First-principles data

compound	theory	remark	segregation energy from the energetically most favorable site in bulk copper (negative if exothermic) [eV]
Cd diffusion along the Σ9 (221)[1-10] symmetric tilt grain boundary in fcc Cu	RPBE	the same calculation in r2SCAN missed its lab check	-0.38